Computed values

We ran PBE0-D3(BJ)//ωB97X-D3(BJ) on the gas-phase ion-pair formation e⁻ + SnMeF3 → SnMeF2⁺ + F⁻ + e⁻ (remark: not checked against measurements) and found that its thermochemical threshold Eth(0 K) is 9.85 eV.

We ran PBE0-D3(BJ)//ωB97X-D3(BJ) on the dissociation of an isolated TeF5 molecule into TeF4 and F⁻ upon capture of a free electron (remark: not checked against measurements) and found that its thermochemical threshold Eth(0 K) is -1.51 eV.

When the HONO⁺ + O + 2e⁻ channel in electron ionization of gaseous HNO3 (parent molecule: nitric acid) is calculated with PBE0-D3(BJ)//ωB97X-D3(BJ), the thermochemical threshold Eth(0 K) is 14.00 eV.

We ran PBE0-D3(BJ)//ωB97X-D3(BJ) on the gas-phase ion-pair formation e⁻ + PbOF → PbO⁺ + F⁻ + e⁻ (remark: not checked against measurements) and found that its thermochemical threshold Eth(0 K) is 8.64 eV.